Computed values

According to HSE06, Fe4PdTa (space group F-43m, No. 216) has a computed band gap of 0.00 eV.